First-principles data

monoclinic UCs₃Cl₆ [P2₁/c]
functional: r2SCAN+U
energy separation between the spin-up and spin-down valence band maxima: 3.36 eV
conduction band edge splitting ΔEc between spin channels: 0.06 eV

rhombohedral Zn₄Pt₃ [R3̄m]
functional: r2SCAN
product of resistivity and electron mean free path along the least favourable axis: 13.3 ×10⁻¹⁶ Ω m²

monoclinic CuCaRbCl₄ [P2₁/m]
functional: r2SCAN+rVV10
mh* along b: 1.6 m_0
hole effective mass at 3° from the a axis: 18 m_0

Sr3PtZn2 [Pnma]
functional: r2SCAN
Sr 4d partial density of states at the Fermi level per eV per Sr atom: 0.73
Pt 5d partial density of states at the Fermi level per eV per Pt atom: 0.17
Zn 3d partial density of states at the Fermi level per eV per Zn atom: 0.006